Computed values

Compound  Symmetry  System  Theory  Remark  Result
defect chalcopyrite Al2HgSe4  -  Hg-site vacancy (VHg)  r²SCAN with HSE06 band edges  further charges may be stable  luminescence band width at 300 K for capture of an electron by the defect with charge -1 0.32 eV
(0001) PtMg2Si surface  P63/mmc, No. 194  Mg-terminated, with PtSi beneath  r2SCAN meta-GGA  -  outward shift δz of outer Mg atoms with respect to mid-slab -0.09 angstrom